Simulation summary

[r2SCAN-L] ZrNiAuSi2 (zirconium nickel gold silicide) (I-4m2) (remark: doubtful: it includes the strain energy of another functional's geometry): enthalpy of formation = -0.43 eV per atom
[LDA] Sr2Mg4CuAu intermetallic (Amm2), 1:1 superlattice (remark: doubtful: it includes the strain energy of another functional's geometry): enthalpy of formation = -0.29 eV per atom
[HSE06] Ta2Zn3Pt3 intermetallic (Pmm2), 1:1 superlattice: enthalpy of formation = -0.44 eV per atom
[LDA] B1 niobium(IV) carbide: enthalpy of formation = -0.66 eV per atom; vs measured: formation enthalpy = -33 kcal/mol (NaCl type, 298 K)
[HSE06] Fe3CuBi4Te4 (iron copper bismuth telluride) (Pm) (remark: not the ground state; doubtful: it includes the strain energy of another functional's geometry): enthalpy of formation = 0.03 eV per atom
[mBEEF] NdPt2Ge2 (neodymium platinum germanide) (I4/mmm): enthalpy of formation = -0.91 eV per atom
[PBEsol] FrZnAs (P-6m2): enthalpy of formation = -0.36 eV per atom
[PET-MAD-S 1.6+D3(BJ) (machine-learned potential)] SnMgPAs (Cc): enthalpy of formation = -0.40 eV per atom
[TM] niobium diarsenide (C2/m): enthalpy of formation = -0.65 eV per atom
[r2SCAN+D3(BJ)] TiBrClI2 (Cmmm), 2 + 2 superlattice: enthalpy of formation = -1.36 eV per atom
[r2SCAN] Ir3Ge2 (P-3m1): enthalpy of formation = -0.19 eV per atom
[LDA] ordered Sr0.5Ca0.5IrO3 (Amm2), 1:1 superlattice (remark: doubtful: it includes the strain energy of another functional's geometry): enthalpy of formation = -2.07 eV per atom
[revTPSS] Cd2MgCaSrBaSb2As2 (Cm), 1:1 superlattice (remark: doubtful: it includes the strain energy of another functional's geometry): enthalpy of formation = -0.82 eV per atom
[r2SCAN+D3(BJ)] niobium diselenide (R3m): enthalpy of formation = -0.98 eV per atom
[r2SCAN+rVV10] MoCo4Pt intermetallic (F-43m) (remark: doubtful: it includes the strain energy of another functional's geometry): enthalpy of formation = -0.02 eV per atom
[r2SCAN+rVV10] ordered HfNbCSe0.5S0.5 (P-6m2), 1:1 superlattice (remark: doubtful: it includes the strain energy of another functional's geometry): enthalpy of formation = -1.21 eV per atom